## AlCo in Pnma, No. 62
HSE06 results
calculated bandgap energy: 0.00 eV
experiment: AlCo (Pm-3m): band gap 0 eV (metallic, no gap)

## ScSb (scandium monoantimonide) in P6₃/mmc, No. 194
r2SCAN results
calculated bandgap energy: 0.00 eV

## V₇Cr₆ in R3̄m, No. 166, +3% (0001) biaxial strain
PBEsol results
calculated bandgap energy: 0.00 eV

## BClBrI in P2₁/m, No. 11, -0.5% (010) biaxial strain
HSE06+D3 results
calculated bandgap energy: 4.52 eV

## Mg₄RhAu in Cmmm, No. 65
HSE06 results
calculated bandgap energy: 0.00 eV

## MoMnCu₆ in P6̄m2, No. 187
r2SCAN results
remark: not the ground state
calculated bandgap energy: 0.00 eV

## Li₄Sr₄Bi₃Sb in I4mm, No. 107, under uniaxial strain of -0.75% in the [100] direction
HSE06 results
calculated bandgap energy: 1.19 eV

## MgHf2C in R3m, on the lattice of MgTi2C
WC results
calculated bandgap energy: 0.00 eV